Computed values

When La4GeSb2Se (No. 10) is calculated with r2SCAN+rVV10, the wavelength (dip in reflectance) is 570 nm and the reflectance (dip in reflectance) is 32 %.